At the r2SCAN level, Sc3RhGa3Sn2 in P-62m, #189 shows a principal EFG component Vzz at the Sc site of 0.96 ×10²¹ V/m², an EFG asymmetry (Sc) of 0.78, an abs(CQ) for Sc of 5.11 MHz, a highest pure quadrupole resonance frequency of scandium of 1.02 MHz, a principal EFG component Vzz at the Rh site of 2.13 ×10²¹ V/m² and an EFG asymmetry (Rh) of 0.00.
At the r2SCAN+U+rVV10 level, CsCr(NH3)6(ClO4)2Cl2 in R-3, #148 shows a net spin moment of 0.1 Bohr magnetons per atom.
According to r2SCAN+rVV10, In3SbTe6 in P21/m, #11 has a C11 of 46.2 GPa, a C12 of 13.2 GPa, a C13 of 11.1 GPa, a C22 of 82.5 GPa, a C23 of 18.3 GPa and a C33 of 30.3 GPa.
According to r2SCAN+rVV10, CrTa2SeS5 in Cm, #8 has a C44 of 9.8 GPa, a C55 of 11.8 GPa, a C66 of 53.3 GPa, a C15 of -2.3 GPa, a C25 of 3.0 GPa and a C35 of -0.5 GPa.
According to r2SCAN, Ba3Pd3Sn in Cmcm, #63 has a number of electrons in occupied 5p states per Ba atom of 6.0, a DOS-weighted average of E − EF over occupied Ba 5p states of -13.96 eV, a number of electrons in occupied 4d states per Pd atom of 9.6, a DOS-weighted average of E − EF over occupied Pd 4d states of -2.66 eV, a number of electrons in occupied 5s states per Sn atom of 1.6 and a DOS-weighted average of E − EF over occupied Sn 5s states of -7.17 eV.
According to r2SCAN+rVV10, NH4B6PO10(OH)4·H2O in P-1, #2 has a formation energy from the elements of -1.9 eV atom⁻¹.
According to r2SCAN, Sc2ZrC2 in R-3m, #166 has a nearest-neighbour bond length d(Sc–C) of 2.24 Å and a nearest-neighbour bond length d(Zr–C) of 2.38 Å.
According to r2SCAN, SrRhAlSi2 in I-4m2, #119 has an ε2^inter(3 eV) of 13 and an ε2^inter(5 eV) of 9.4.
According to r2SCAN, HfTa4W in C2/m, #12 has a number of electrons in occupied 5d states per Hf atom of 3.1, a DOS-weighted average of E − EF over occupied Hf 5d states of -1.73 eV, a number of electrons in occupied 5d states per Ta atom of 4.0, a DOS-weighted average of E − EF over occupied Ta 5d states of -1.85 eV, a number of electrons in occupied 5d states per W atom of 5.0 and a DOS-weighted average of E − EF over occupied W 5d states of -2.03 eV.
According to r2SCAN, RbNdBeF6 in P21/m, #11 has a density of states effective mass for electrons of 0.78 m₀, a Nc at 300 K of 1.7e+19 cm⁻³, a gap to the next-higher conduction band of 0.24 eV, a hole eff. mass of 14 m₀, a mh* (DOS) of 9.7 m₀ and a valence-band effective DOS at 300 K of 7.6e+20 cm⁻³.
According to r2SCAN, Sr2ZnRhO6 in P21/c has a bulk modulus K of 144 GPa.
At the r2SCAN level, Zr6PtZn in I4/mmm, #139 shows an ε2^inter(3 eV) of 11 and an ε2^inter(5 eV) of 9.6.
At the r2SCAN level, PuPd5 in Cmmm, #65 shows a formation energy from the elements of -0.5 eV atom⁻¹.
According to r2SCAN+rVV10, ZnInGaTe4 in I-4, #82 has a convex hull distance ΔE_hull of 4 meV atom⁻¹, a cohesive energy per atom of 2.94 eV atom⁻¹, a mass density of 5.64 g/cm3 and a formation energy per atom including spin-orbit coupling of -0.449 eV atom⁻¹.
At the r2SCAN+rVV10 level, In3Se2 in Fdd2 shows a mean net atomic charge of In from Bader analysis of 0.62 e and a mean net atomic charge of Se from Bader analysis of -0.93 e.
According to r2SCAN, Th6Mn23 in Fm-3m, #225 has an absolute value of the spin moment μS at the Th site (SOC included) of 0.17 μB and a net spin moment with SOC of 29.41 μB per formula unit.